Computed values

[r2SCAN with HSE06 band edges] Zn2WO4 (C2/c), Li_{Zn} center, at the allowed chemical potentials that minimize its formation energy: formation energy with Fermi level at valence band top (charge +1) = -0.05 eV, formation energy with Fermi level at valence band top (charge 0) = 0.95 eV, formation energy with Fermi level at valence band top (charge -1) = 1.74 eV
[r2SCAN+rVV10 with HSE06 band edges] Cd3Te2Se (Cc), Er_{Cd} center, Wyckoff site 4a, (x, y, z) = (0, 0.08, 0), atomic chemical potentials minimizing the defect formation energy: formation energy with Fermi level in mid gap = 1.03 eV
[r2SCAN meta-GGA] half-Heusler ScPtBi, (111) surface plane, Bi-terminated, with Pt beneath and, on the other side, Sc-terminated, with Pt beneath: mean surface energy = 1.32 J/m², mean tensile surface stress averaged over directions = 1.1 N/m
[r2SCAN meta-GGA] Sc5TiZn6 (Cmmm), (100) surface plane, Sc5TiZn6-terminated, with Sc5TiZn6 beneath: outer atoms move out from slab middle (Zn) = -0.09 Å, outer atoms move out from slab middle (Sc) = 0.05 Å, outer atoms move out from slab middle (Ti) = -0.27 Å
[PBE0] baddeleyite (ZrO2), (Cl_{O}–F_{O}) defect complex (remark: the host may rearrange around Cl_O(+3)): binding energy (positive if they attract) (Cl_O(+3) + F_O(+1) → Cl_O–F_O(+4)) = -0.43 eV
[r2SCAN+rVV10 with HSE06 band edges] BaGaAlTe4 (P4/nbm), N_{Te} center, at the allowed chemical potentials that minimize its formation energy (remark: further charges may be stable): formation energy with Fermi level at valence band top (charge 0) = 4.09 eV, formation energy with Fermi level at valence band top (charge -1) = 4.56 eV
[HSE06 hybrid DFT] Rh2O3(II)-type Al2O3, Ti_{Al} center: transition level above valence band (+1/0) = 3.71 eV, transition level below conduction band (+1/0) = 3.78 eV, transition level above valence band (0/-1) = 6.07 eV, transition level below conduction band (0/-1) = 1.42 eV
[r2SCAN with HSE06 band edges] Sr2ZnN2 (I4/mmm), Sr_{Zn} center, at the allowed chemical potentials that minimize its formation energy: formation energy with Fermi level at valence band top (charge +1) = 1.74 eV, formation energy with Fermi level at valence band top (charge 0) = 2.29 eV, formation energy with Fermi level at valence band top (charge -1) = 4.12 eV, formation energy with Fermi level at valence band top (charge -2) = 6.39 eV
[HSE06 hybrid DFT] C12H22CaO14 (C2), (001) surface, ending in H over O, from the bulk band edges: ionization potential = 6.94 eV
[r2SCAN+rVV10] NaH6TeO6F (R3): exfoliation energy without relaxing the layer = 149.2 meV/Å², layer spacing in the crystal = 4.47 Å, shortest contact between layers = 1.48 Å
[r2SCAN meta-GGA] β-LaSc3(BO3)4 (R32), (11-23) surface, ending in O over 2 O, O and La, from the bulk band edges: ionization potential = 6.74 eV
[HSE06 hybrid DFT] InGaZnO4 (P2/m), (F_{O}–Hf_{In}) defect complex, chemically ordered alloy: net spin moment (charge +2) = 0 μB
[HSE06 hybrid DFT] GaVO4 (Cmcm), Ga_{i} center (remark: further charges may be stable): transition level above valence band (0/-1) = 4.12 eV, transition level below conduction band (0/-1) = 0.65 eV
[r2SCAN+rVV10] Sn5Te7 (P-3m1): calculated band gap = 0.00 eV
[r2SCAN meta-GGA] L21 Ir2MnGa, V_{Ga}⁰ center, at the Ga-rich extreme: unrelaxed formation energy = 3.05 eV, change of net moment = 0.0 μB
[r2SCAN with HSE06 band edges] CaAl2O4 (P21/m), La_{Ca} center (remark: further charges may be stable): unpaired electrons (charge +1) = 0.00, unpaired electrons (charge 0) = 1